Relaxed structures from a DFT study of interstitial H near the interface of SiO2 on Si0.5Ge0.5(001) strained to Si

They can include metastable forms and reference structures, such as a clean host or a free molecule. Learned potentials proposed many of the starting structures, and made any amorphous part.

A periodic cell (Ge44H7O69Si89, charge +1), relaxed in r2SCAN:
209
Lattice="10.8886 0 0 0 10.8886 0 0.5626 0.159 30.5215" pbc="T T T"
O 2.872 8.14 0.116
O 8.381 2.657 0.233
Si 4.393 4.135 0.603
Si 1.694 7.072 0.557
Si 3.936 9.308 0.599
Si 1.312 1.226 0.684
Si 7.285 1.532 0.735
Si 7.5 7.336 0.732
Si 9.136 9.092 0.718
Si 9.449 3.772 0.815
Si 2.796 5.381 1.843
Ge 0.142 8.223 1.93
Ge 5.623 8.219 1.915
Ge 5.721 2.789 2.019
Si 8.31 5.483 1.969
Si 2.807 10.861 1.975
Si 8.28 10.811 2.092
Ge 0.106 2.623 2.155
Ge 4.222 1.368 3.321
Ge 4.205 6.753 3.273
Si 1.536 4.07 3.372
Si 7.021 4.145 3.446
Ge 9.723 6.776 3.389
Si 1.484 9.543 3.406
Ge 9.621 1.253 3.536
Si 6.882 9.539 3.457
Si 2.887 2.734 4.75
Si 2.878 8.164 4.708
Si 8.322 2.753 4.833
Ge 0.168 5.381 4.824
Ge 5.552 5.422 4.798
Si 8.33 8.185 4.752
Ge 5.535 10.888 4.841
Ge 0.143 10.798 4.91
Ge 1.55 1.369 6.205
Ge 6.964 1.381 6.225
Si 4.202 4.046 6.19
Si 9.667 4.054 6.237
Ge 1.558 6.819 6.178
Ge 7.009 6.799 6.164
Si 4.145 9.506 6.183
Si 9.61 9.476 6.256
Ge 0.159 2.73 7.649
Ge 5.588 2.757 7.639
Si 2.815 5.354 7.567
Si 8.308 5.394 7.602
Ge 0.14 8.151 7.627
Ge 5.643 8.248 7.551
Si 2.85 10.852 7.612
Si 8.287 10.858 7.631
Ge 4.468 6.544 8.78
Ge 4.177 1.359 9.007
Si 7.019 4.05 9.04
Ge 9.639 6.761 9.022
Si 1.477 9.554 9.014
Ge 9.636 1.339 9.055
Si 1.534 4.064 9.06
Si 6.952 9.549 9.059
H 3.72 7.559 9.889
Si 2.88 2.736 10.444
Ge 11.016 5.38 10.446
Si 8.301 8.169 10.391
Ge 5.545 10.901 10.444
Si 8.321 2.735 10.474
Ge 5.667 5.348 10.5
Ge 11.011 10.851 10.486
Si 2.66 8.404 10.665
Si 9.581 9.486 11.824
Ge 1.545 1.373 11.866
Ge 6.906 1.41 11.88
Si 4.199 4.065 11.872
Si 9.649 4.073 11.892
Ge 1.482 6.756 11.898
Ge 7.001 6.838 11.873
Si 4.176 9.656 11.936
Ge 10.921 8.131 13.246
Ge 5.569 8.248 13.22
Si 8.205 10.811 13.181
Ge 11.053 2.74 13.279
Si 2.909 5.418 13.274
Si 8.328 5.429 13.296
Ge 5.552 2.804 13.384
Si 2.841 10.944 13.379
Ge 9.589 1.252 14.512
Ge 4.26 6.854 14.646
Si 1.446 9.453 14.572
Si 1.581 4.083 14.669
Si 6.907 9.547 14.685
Si 7.01 4.159 14.754
Ge 9.62 6.781 14.791
Ge 4.17 1.426 14.862
Si 10.924 10.732 15.877
Si 8.364 2.666 15.974
Si 2.792 8.177 15.977
Ge 11.119 5.39 16.111
Ge 5.814 5.719 16.139
Si 8.255 8.25 16.101
Si 3.013 3.018 16.247
Ge 5.607 10.891 16.194
O 1.076 0.914 16.555
Si 10.069 3.61 17.26
Si 7.305 1.175 17.434
Si 4.227 4.619 17.384
Si 1.82 6.595 17.409
Si 3.965 9.608 17.373
Si 9.434 9.767 17.393
Si 0.795 2.002 17.727
O 2.286 2.664 17.727
Ge 6.941 7.192 17.792
O 3.064 5.657 17.923
O 8.403 10.941 17.924
H 3.042 10.565 18.045
H 9.635 4.006 18.61
O 6.796 2.021 18.728
O 5.01 3.99 18.659
O 1.106 7.231 18.721
O 9.987 8.97 18.714
Si 5.33 8.562 18.905
O 11.211 1.174 19.031
Si 6.322 3.415 19.405
O 7.548 4.485 19.421
O 9.599 6.419 19.467
Si 10.635 7.678 19.465
Si 8.019 6.033 19.667
O 5.93 9.86 19.731
O 4.757 7.528 20.046
Si 10.935 1.23 20.625
O 5.863 3.113 20.905
O 9.345 1.177 20.985
O 11.047 8.139 20.955
O 0.689 2.611 21.128
O 7.751 6.338 21.248
Si 5.646 10.414 21.237
O 4.656 0.796 21.298
O 0.718 10.778 21.255
O 3.27 2.982 21.512
Si 4.566 7.671 21.657
Si 4.722 2.35 21.755
O 7.053 10.895 21.84
O 1.594 4.976 21.883
Si 10.948 9.445 21.909
Si 1.786 3.356 22.046
O 3.039 7.278 22.004
Si 8.606 0.263 22.117
O 4.945 9.2 22.059
O 9.369 9.724 22.159
O 5.524 6.667 22.475
Si 7.022 6.11 22.687
Si 2.33 6.073 22.819
O 7.006 4.549 23.138
O 5.215 2.532 23.288
O 0.806 9.164 23.303
O 8.742 0.995 23.542
O 1.502 2.828 23.543
O 3.476 5.24 23.603
O 1.341 6.681 23.934
O 7.708 6.969 23.875
Si 6.219 3.507 24.112
H 1.963 3.223 24.292
Si 0.673 8.051 24.465
O 10.024 7.741 24.757
Si 8.098 1.213 25
O 7.215 2.57 24.97
Si 3.925 5.121 25.141
O 5.357 4.387 25.164
Si 8.59 7.214 25.208
O 7.199 10.799 25.404
O 2.763 4.19 25.797
O 4.027 6.577 25.822
O 1.365 8.587 25.805
O 9.329 1.426 26.026
O 8.729 5.806 26.016
O 7.965 8.36 26.178
O 5.445 8.827 26.181
H 2.817 10.597 26.335
Si 6.889 9.551 26.399
O 0.776 2.669 26.646
Si 4.553 7.667 26.898
Si 2.155 9.433 26.931
Si 10.172 2.228 27.137
Si 2.051 3.551 27.096
O 9.383 3.607 27.488
Si 8.984 5.183 27.487
O 3.276 8.417 27.559
O 3.137 2.609 27.833
O 5.299 4.162 27.908
O 6.923 10.168 27.906
O 5.431 6.844 27.998
O 1.642 4.768 28.069
O 1.114 9.953 28.062
O 5.408 1.46 28.234
O 10.198 6.032 28.185
O 7.62 5.348 28.336
O 10.368 1.188 28.375
Si 4.589 2.825 28.502
Si 6.034 5.456 28.578
Si 6.174 0.232 28.972
Si 0.599 5.529 29.032
Si 11.027 10.759 29.064
O 9.91 9.738 29.667
O 1.419 6.722 29.757
H 7.758 7.265 29.825
O 5.106 10.221 29.803
O 7.262 0.905 29.956
O 4.439 3.121 30.094
O 10.936 4.469 30.113
H 2.441 2.276 30.196
O 5.753 5.391 30.186
O 0.938 0.313 30.398

A periodic cell (Ge44H7O69Si89, net moment 1 μB), relaxed in r2SCAN:
209
Lattice="10.8886 0 0 0 10.8886 0 0.5626 0.159 30.5215" pbc="T T T"
O 2.829 8.196 0.1
O 8.363 2.685 0.227
Si 4.384 4.158 0.617
Si 1.671 7.111 0.558
Si 3.911 9.342 0.598
Si 1.304 1.255 0.695
Si 7.27 1.56 0.742
Si 7.484 7.362 0.742
Si 9.122 9.116 0.732
Si 9.429 3.8 0.819
Si 2.783 5.424 1.832
Ge 0.121 8.246 1.95
Ge 5.59 8.241 1.904
Ge 5.711 2.815 2.035
Si 8.296 5.509 1.981
Si 2.799 10.896 1.989
Si 8.261 10.838 2.095
Ge 0.088 2.652 2.155
Ge 4.204 1.409 3.342
Ge 4.191 6.779 3.287
Si 1.514 4.124 3.351
Ge 9.692 6.808 3.413
Si 1.474 9.572 3.413
Si 6.838 9.571 3.439
Ge 9.603 1.283 3.538
Si 7.008 4.176 3.464
Si 2.878 2.824 4.734
Si 2.862 8.191 4.723
Si 8.252 8.208 4.744
Si 8.31 2.78 4.846
Ge 0.159 5.414 4.834
Ge 5.543 5.453 4.824
Ge 0.129 10.832 4.913
Ge 5.516 10.912 4.853
Ge 6.945 1.409 6.235
Ge 1.531 1.464 6.155
Si 4.177 4.104 6.226
Si 9.652 4.09 6.247
Ge 1.561 6.833 6.2
Ge 6.955 6.849 6.221
Si 4.135 9.526 6.201
Si 9.544 9.504 6.206
Si 2.828 0.062 7.529
Ge 10.948 8.174 7.546
Si 2.851 5.433 7.643
Si 8.297 5.428 7.618
Ge 5.553 8.237 7.641
Si 8.272 10.878 7.631
Ge 0.148 2.767 7.659
Ge 5.572 2.785 7.651
Si 1.278 9.767 8.756
Ge 4.173 1.358 9.011
Ge 9.661 6.777 9.036
Ge 9.621 1.363 9.054
Si 1.547 4.086 9.062
Si 7.009 4.078 9.055
Ge 4.266 6.739 9.059
Si 6.95 9.551 9.053
H 2.196 8.83 9.631
Si 2.894 2.744 10.449
Si 8.303 8.167 10.396
Ge 5.552 10.886 10.445
Si 8.314 2.753 10.476
Ge 5.649 5.375 10.486
Ge 11.057 5.399 10.475
Ge 11.001 10.873 10.472
Ge 3.089 7.92 10.799
Si 9.623 9.456 11.814
Ge 1.587 1.34 11.856
Ge 6.928 1.387 11.881
Si 4.232 4.058 11.879
Si 9.684 4.058 11.892
Ge 7.029 6.803 11.881
Si 1.506 6.657 11.971
Si 4.27 9.591 11.964
Ge 10.985 8.086 13.216
Si 8.245 10.783 13.179
Ge 11.094 2.711 13.272
Si 2.908 5.356 13.305
Si 8.366 5.404 13.302
Ge 5.66 8.232 13.269
Ge 5.58 2.779 13.386
Si 2.881 10.885 13.357
Ge 9.623 1.234 14.506
Ge 4.281 6.831 14.636
Si 1.475 9.421 14.568
Si 1.616 4.015 14.712
Si 6.986 9.524 14.727
Si 7.04 4.135 14.757
Ge 9.669 6.76 14.784
Ge 4.201 1.385 14.852
Si 10.95 10.706 15.869
Si 8.4 2.643 15.978
Si 2.822 8.15 15.984
Ge 11.154 5.36 16.117
Ge 5.828 5.691 16.135
Si 8.319 8.214 16.13
Ge 5.652 10.871 16.197
Si 3.046 2.954 16.273
O 1.103 0.874 16.569
Si 10.106 3.583 17.271
Si 7.345 1.152 17.44
Si 4.253 4.582 17.387
Si 1.852 6.564 17.418
Si 4 9.591 17.366
Si 9.477 9.742 17.408
Si 0.828 1.967 17.736
O 2.331 2.599 17.765
Ge 6.961 7.164 17.79
O 3.089 5.617 17.936
O 8.438 10.914 17.939
H 3.088 10.548 18.054
H 9.667 3.966 18.625
O 6.843 2 18.742
O 5.046 3.967 18.669
O 1.14 7.195 18.739
O 10.045 8.971 18.744
Si 5.355 8.543 18.898
O 11.231 1.146 19.044
Si 6.359 3.393 19.41
O 7.582 4.466 19.447
O 9.621 6.411 19.482
Si 10.671 7.66 19.476
Si 8.039 6.022 19.669
O 5.956 9.836 19.741
O 4.761 7.518 20.043
Si 10.953 1.208 20.632
O 5.894 3.088 20.911
O 9.363 1.158 20.995
O 11.077 8.113 20.976
O 0.708 2.587 21.144
Si 5.663 10.394 21.24
O 4.674 0.779 21.307
O 7.766 6.335 21.253
O 0.735 10.759 21.273
O 3.292 2.97 21.51
Si 4.571 7.659 21.651
Si 4.744 2.335 21.754
O 1.607 4.958 21.89
Si 10.965 9.424 21.918
O 7.067 10.874 21.854
Si 1.808 3.338 22.05
O 3.044 7.268 22.007
Si 8.621 0.243 22.123
O 4.954 9.184 22.064
O 9.384 9.704 22.166
O 5.525 6.649 22.467
Si 7.027 6.108 22.684
Si 2.337 6.063 22.821
O 7.016 4.549 23.143
O 5.226 2.525 23.291
O 0.813 9.153 23.321
O 8.757 0.979 23.547
O 1.539 2.813 23.552
O 3.485 5.237 23.611
O 1.342 6.666 23.936
O 7.695 6.976 23.878
Si 6.227 3.505 24.112
H 1.99 3.223 24.297
Si 0.671 8.032 24.474
O 10.02 7.722 24.754
Si 8.111 1.213 25.001
O 7.23 2.57 24.965
Si 3.935 5.123 25.149
O 5.362 4.379 25.167
Si 8.579 7.215 25.21
O 7.207 10.804 25.41
O 2.766 4.206 25.81
O 4.045 6.583 25.82
O 1.352 8.559 25.823
O 9.342 1.431 26.025
O 8.706 5.805 26.014
O 7.968 8.368 26.181
O 5.448 8.839 26.184
H 2.794 10.584 26.313
Si 6.892 9.561 26.409
O 0.776 2.691 26.653
Si 4.559 7.676 26.901
Si 2.143 9.426 26.934
Si 10.175 2.238 27.142
Si 2.05 3.571 27.11
O 9.374 3.612 27.485
Si 8.977 5.189 27.487
O 3.276 8.421 27.555
O 3.135 2.626 27.841
O 5.292 4.184 27.91
O 6.918 10.184 27.912
O 5.439 6.861 28.001
O 1.64 4.788 28.081
O 1.107 9.959 28.06
O 5.408 1.482 28.224
O 10.197 6.045 28.161
O 7.619 5.354 28.343
O 10.372 1.198 28.376
Si 4.588 2.844 28.51
Si 6.033 5.47 28.588
Si 6.165 0.254 28.976
Si 0.588 5.554 29.035
Si 11.029 10.77 29.073
O 9.909 9.755 29.674
O 1.397 6.757 29.752
H 7.757 7.286 29.831
O 5.086 10.25 29.795
O 7.25 0.932 29.956
O 4.445 3.138 30.099
O 10.907 4.499 30.107
H 2.433 2.307 30.208
O 5.75 5.408 30.191
O 0.953 0.331 30.391

A periodic cell (Ge44H7O69Si89, charge -1), relaxed in r2SCAN:
209
Lattice="10.8886 0 0 0 10.8886 0 0.5626 0.159 30.5215" pbc="T T T"
O 2.862 8.11 0.11
O 8.377 2.626 0.242
Si 4.38 4.124 0.638
Si 1.68 7.055 0.588
Si 3.92 9.283 0.608
Si 1.302 1.224 0.698
Si 7.47 7.336 0.731
Si 9.115 9.078 0.73
Si 7.272 1.514 0.766
Si 9.435 3.755 0.826
Si 2.781 5.369 1.869
Si 8.27 5.469 1.941
Ge 0.115 8.21 1.944
Ge 5.609 8.216 1.942
Ge 5.702 2.764 2.04
Si 2.794 10.838 1.961
Si 8.27 10.791 2.116
Ge 0.102 2.624 2.17
Ge 4.191 1.33 3.328
Ge 4.189 6.748 3.3
Si 1.52 4.069 3.403
Si 7.004 4.142 3.445
Ge 9.652 6.771 3.388
Si 1.473 9.535 3.401
Si 6.864 9.538 3.488
Ge 9.609 1.252 3.553
Si 2.868 8.178 4.721
Si 2.872 2.713 4.753
Si 8.306 2.761 4.844
Ge 0.123 5.389 4.816
Ge 5.551 5.415 4.812
Si 8.286 8.177 4.789
Ge 0.141 10.787 4.916
Ge 5.516 10.878 4.868
Ge 1.514 6.828 6.147
Ge 1.544 1.356 6.223
Ge 6.962 1.381 6.243
Si 4.205 3.997 6.154
Ge 6.965 6.793 6.224
Si 4.136 9.493 6.22
Si 9.657 4.051 6.254
Si 9.607 9.469 6.267
Si 2.586 5.119 7.316
Si 8.306 5.399 7.614
Ge 0.166 8.181 7.643
Ge 5.604 8.237 7.617
Si 2.846 10.845 7.63
Si 8.291 10.854 7.628
Ge 11.019 2.7 7.658
Ge 5.599 2.784 7.651
H 3.485 6.019 8.377
Ge 4.189 1.367 9.013
Ge 9.657 6.772 9.025
Si 6.963 9.558 9.049
Ge 9.614 1.325 9.082
Si 1.502 4.022 9.051
Si 6.996 4.103 9.065
Si 1.527 9.537 9.06
Ge 4.402 7.023 9.329
Ge 11.057 5.398 10.447
Si 8.323 8.188 10.394
Ge 5.572 10.906 10.443
Si 2.908 2.766 10.45
Si 8.315 2.766 10.481
Si 2.857 8.306 10.546
Ge 11.043 10.851 10.491
Ge 5.694 5.419 10.554
Si 9.62 9.489 11.829
Ge 1.592 1.37 11.863
Ge 6.928 1.415 11.885
Si 4.238 4.083 11.88
Si 9.687 4.084 11.884
Ge 1.562 6.785 11.859
Ge 7.081 6.84 11.916
Si 4.197 9.639 11.903
Ge 10.982 8.129 13.229
Ge 5.618 8.274 13.211
Si 8.244 10.82 13.181
Ge 11.101 2.753 13.265
Si 2.935 5.427 13.267
Si 8.395 5.434 13.324
Ge 5.586 2.814 13.393
Si 2.896 10.933 13.37
Ge 9.634 1.268 14.506
Ge 4.296 6.873 14.634
Si 1.486 9.464 14.569
Si 1.622 4.095 14.672
Si 6.944 9.562 14.692
Si 7.053 4.168 14.762
Ge 9.683 6.795 14.805
Ge 4.196 1.435 14.87
Si 10.96 10.737 15.869
Si 8.405 2.674 15.976
Si 2.829 8.19 15.977
Ge 11.173 5.404 16.123
Ge 5.849 5.731 16.129
Si 8.297 8.258 16.1
Si 3.05 3.032 16.249
Ge 5.65 10.912 16.197
O 1.108 0.902 16.583
Si 10.109 3.622 17.259
Si 7.352 1.182 17.434
Si 4.264 4.636 17.377
Si 1.872 6.603 17.416
Si 4.005 9.622 17.366
Si 9.469 9.774 17.385
Si 0.831 2.014 17.727
O 2.323 2.671 17.738
Ge 6.973 7.2 17.785
O 8.447 10.949 17.947
O 3.118 5.677 17.955
H 3.098 10.566 18.079
H 9.68 4.004 18.617
O 6.846 2.025 18.744
O 5.051 3.998 18.657
O 1.148 7.231 18.738
O 10.029 8.983 18.719
Si 5.364 8.566 18.891
O 0.364 1.2 19.052
Si 6.359 3.421 19.398
O 7.584 4.492 19.448
O 9.63 6.431 19.487
Si 10.671 7.686 19.458
Si 8.044 6.049 19.661
O 5.962 9.859 19.743
O 4.78 7.543 20.05
Si 10.951 1.244 20.632
O 5.885 3.117 20.901
O 9.359 1.189 20.992
O 11.076 8.147 20.959
O 0.692 2.621 21.168
Si 5.66 10.422 21.233
O 4.665 0.803 21.296
O 7.774 6.35 21.254
O 0.726 10.793 21.277
O 3.284 2.994 21.505
Si 4.739 2.36 21.74
Si 4.588 7.685 21.653
O 1.61 4.987 21.898
Si 10.954 9.45 21.906
O 7.058 10.916 21.853
O 3.061 7.29 22.012
Si 8.616 0.269 22.112
Si 1.806 3.367 22.057
O 4.959 9.213 22.069
O 9.37 9.724 22.144
O 5.54 6.68 22.48
Si 7.039 6.122 22.683
Si 2.35 6.087 22.825
O 7.015 4.561 23.144
O 5.219 2.544 23.28
O 0.792 9.174 23.315
O 8.76 0.984 23.547
O 1.548 2.841 23.561
O 3.491 5.25 23.614
O 1.361 6.697 23.941
O 7.72 6.975 23.881
Si 6.224 3.513 24.107
H 2.004 3.247 24.305
Si 0.679 8.059 24.475
O 10.037 7.726 24.778
Si 8.102 1.209 24.997
O 7.221 2.567 24.956
O 5.363 4.383 25.169
Si 3.932 5.121 25.154
Si 8.592 7.215 25.221
O 7.196 10.799 25.402
O 2.765 4.192 25.802
O 4.034 6.576 25.832
O 1.372 8.605 25.81
O 9.33 1.425 26.023
O 8.714 5.808 26.029
O 7.972 8.372 26.179
O 5.449 8.822 26.195
Si 6.889 9.557 26.411
H 2.823 10.601 26.368
O 0.773 2.672 26.645
Si 4.557 7.662 26.918
Si 2.153 9.435 26.956
Si 10.171 2.225 27.142
Si 2.048 3.552 27.105
O 9.374 3.603 27.478
Si 8.977 5.179 27.502
O 3.274 8.41 27.566
O 3.135 2.607 27.828
O 5.295 4.152 27.917
O 6.923 10.181 27.907
O 5.433 6.832 28.008
O 1.632 4.77 28.067
O 1.104 9.95 28.076
O 10.195 6.027 28.185
O 5.39 1.448 28.253
O 7.613 5.333 28.346
O 10.363 1.178 28.366
Si 4.579 2.819 28.524
Si 6.027 5.442 28.604
Si 6.161 0.221 28.996
Si 0.588 5.515 29.051
Si 11.009 10.754 29.084
O 9.889 9.735 29.668
O 1.406 6.702 29.776
H 7.686 7.308 29.824
O 5.098 10.182 29.793
O 7.247 0.897 29.971
O 4.417 3.124 30.104
O 10.907 4.433 30.092
H 2.414 2.26 30.187
O 5.739 5.377 30.201
O 0.911 0.321 30.407

A periodic cell (Ge44H7O69Si89, charge +1), relaxed in r2SCAN:
209
Lattice="10.8886 0 0 0 10.8886 0 0.5626 0.159 30.5215" pbc="T T T"
O 2.847 8.172 0.117
O 8.37 2.676 0.236
Si 4.389 4.149 0.611
Si 1.68 7.094 0.562
Si 3.923 9.329 0.599
Si 1.308 1.244 0.688
Si 7.275 1.549 0.74
Si 7.492 7.352 0.739
Si 9.128 9.108 0.726
Si 9.439 3.79 0.819
Si 2.791 5.405 1.842
Ge 0.128 8.237 1.944
Ge 5.605 8.232 1.909
Ge 5.716 2.806 2.032
Si 8.303 5.5 1.979
Si 2.805 10.885 1.984
Si 8.27 10.828 2.095
Ge 0.097 2.642 2.155
Ge 4.213 1.394 3.338
Ge 4.2 6.767 3.283
Si 1.523 4.1 3.364
Ge 9.705 6.796 3.409
Si 1.481 9.56 3.408
Si 6.857 9.559 3.447
Ge 9.61 1.274 3.535
Si 7.014 4.165 3.459
Si 2.887 2.792 4.749
Si 2.87 8.182 4.715
Si 8.274 8.193 4.75
Si 8.317 2.771 4.84
Ge 0.165 5.4 4.834
Ge 5.55 5.442 4.817
Ge 0.135 10.818 4.905
Ge 5.528 10.904 4.851
Ge 1.528 1.432 6.173
Ge 6.954 1.403 6.232
Si 4.186 4.091 6.221
Si 9.657 4.078 6.245
Ge 1.571 6.823 6.192
Ge 6.967 6.833 6.213
Si 4.148 9.511 6.193
Si 9.56 9.502 6.213
Ge 5.581 2.78 7.645
Si 2.853 5.416 7.633
Si 8.301 5.415 7.614
Ge 10.959 8.149 7.557
Ge 5.576 8.233 7.627
Si 2.858 10.926 7.55
Si 8.278 10.874 7.631
Ge 0.152 2.759 7.66
Si 1.295 9.735 8.803
Ge 4.182 1.368 9.016
Ge 4.291 6.721 9.027
Ge 9.649 6.767 9.042
Ge 9.629 1.355 9.059
Si 1.549 4.08 9.06
Si 7.011 4.071 9.051
Si 6.956 9.549 9.05
H 2.224 8.73 9.549
Si 8.299 8.168 10.397
Ge 5.569 10.902 10.437
Si 2.894 2.748 10.45
Si 8.319 2.748 10.479
Ge 5.659 5.368 10.494
Ge 11.049 5.388 10.467
Ge 11.006 10.869 10.509
Ge 3.092 7.939 10.754
Si 9.603 9.457 11.826
Ge 1.586 1.361 11.869
Ge 6.925 1.402 11.888
Si 4.229 4.062 11.882
Si 9.673 4.062 11.896
Si 1.476 6.685 11.95
Ge 7.027 6.808 11.884
Si 4.255 9.636 11.948
Ge 10.971 8.099 13.23
Si 8.232 10.794 13.183
Ge 11.077 2.719 13.281
Si 2.909 5.385 13.29
Si 8.357 5.409 13.307
Ge 5.631 8.229 13.253
Ge 5.572 2.79 13.393
Si 2.87 10.902 13.368
Ge 9.608 1.24 14.515
Ge 4.272 6.84 14.647
Si 1.47 9.43 14.574
Si 1.598 4.048 14.693
Si 6.952 9.539 14.711
Si 7.031 4.145 14.763
Ge 9.654 6.767 14.791
Ge 4.193 1.399 14.858
Si 10.943 10.716 15.874
Si 8.387 2.653 15.984
Si 2.813 8.161 15.989
Ge 11.142 5.373 16.122
Ge 5.827 5.705 16.142
Si 8.291 8.228 16.116
Ge 5.634 10.879 16.203
Si 3.038 2.983 16.259
O 1.094 0.895 16.556
Si 10.094 3.593 17.273
Si 7.331 1.161 17.445
Si 4.247 4.596 17.388
Si 1.842 6.575 17.422
Si 3.987 9.597 17.376
Si 9.463 9.751 17.403
Si 0.818 1.98 17.734
O 2.315 2.629 17.741
Ge 6.958 7.178 17.797
O 3.083 5.631 17.93
O 8.428 10.924 17.93
H 3.066 10.557 18.047
H 9.659 3.984 18.624
O 6.827 2.006 18.742
O 5.038 3.97 18.661
O 1.129 7.208 18.736
O 10.022 8.962 18.725
Si 5.349 8.553 18.91
O 11.228 1.153 19.036
Si 6.348 3.401 19.414
O 7.572 4.473 19.431
O 9.616 6.411 19.476
Si 10.659 7.665 19.478
Si 8.037 6.023 19.675
O 5.948 9.851 19.736
O 4.766 7.521 20.047
Si 10.953 1.218 20.631
O 5.884 3.103 20.912
O 9.363 1.168 20.991
O 11.066 8.128 20.969
O 0.709 2.6 21.128
Si 5.661 10.407 21.242
O 4.672 0.79 21.303
O 7.762 6.334 21.253
O 0.735 10.768 21.265
O 3.288 2.979 21.512
Si 4.573 7.665 21.659
Si 4.738 2.344 21.761
O 7.068 10.885 21.845
O 1.606 4.969 21.886
Si 10.963 9.436 21.92
Si 1.802 3.349 22.047
O 3.046 7.274 22.006
Si 8.621 0.256 22.124
O 4.955 9.193 22.061
O 9.383 9.717 22.167
O 5.529 6.659 22.474
Si 7.028 6.109 22.692
Si 2.338 6.069 22.823
O 7.014 4.549 23.145
O 5.226 2.529 23.294
O 0.816 9.159 23.317
O 8.752 0.992 23.547
O 1.521 2.819 23.544
O 3.485 5.239 23.61
O 1.346 6.674 23.937
O 7.706 6.975 23.879
Si 6.226 3.507 24.119
H 1.973 3.22 24.294
Si 0.677 8.041 24.474
O 10.026 7.732 24.759
Si 8.108 1.215 25.004
O 7.226 2.572 24.975
Si 3.932 5.124 25.148
O 5.362 4.385 25.171
Si 8.588 7.217 25.213
O 7.207 10.803 25.409
O 2.766 4.2 25.806
O 4.038 6.582 25.825
O 1.362 8.572 25.82
O 9.338 1.429 26.031
O 8.718 5.807 26.019
O 7.97 8.366 26.183
O 5.449 8.835 26.185
H 2.806 10.594 26.327
Si 6.894 9.557 26.406
O 0.777 2.684 26.652
Si 4.558 7.674 26.903
Si 2.152 9.431 26.936
Si 10.176 2.236 27.142
Si 2.051 3.564 27.106
O 9.38 3.611 27.493
Si 8.981 5.188 27.49
O 3.28 8.422 27.562
O 3.135 2.621 27.843
O 5.295 4.176 27.915
O 6.922 10.178 27.912
O 5.436 6.856 28.005
O 1.642 4.781 28.079
O 1.114 9.957 28.068
O 5.408 1.473 28.233
O 10.196 6.042 28.179
O 7.621 5.353 28.345
O 10.374 1.197 28.381
Si 4.588 2.837 28.509
Si 6.034 5.466 28.586
Si 6.169 0.245 28.975
Si 0.594 5.544 29.035
Si 11.031 10.767 29.07
O 9.911 9.75 29.674
O 1.407 6.742 29.761
H 7.759 7.275 29.831
O 5.096 10.237 29.802
O 7.253 0.92 29.962
O 4.443 3.13 30.102
O 10.923 4.488 30.116
H 2.435 2.296 30.202
O 5.752 5.403 30.193
O 0.945 0.322 30.402
